First-principles data

rhombohedral Ca3IrO6 (space group R-3) / DFT-r2SCAN / shear modulus 48 GPa / Young's modulus E 125 GPa
rhombohedral B2Rh3 (space group R-3c) / DFT-r2SCAN / shear modulus 56 GPa / Young's modulus E 157 GPa